{"compound": "ordered CsCrBr₂.₅Cl₀.₅", "space_group": "Cmmm, orthorhombic", "method": "r2SCAN+U+rVV10", "net magnetic moment [μB/atom]": 0.80}
{"compound": "CsSbF₆", "space_group": "Fm3̄m, cubic", "method": "r2SCAN meta-GGA", "net magnetic moment [μB/atom]": 0.00}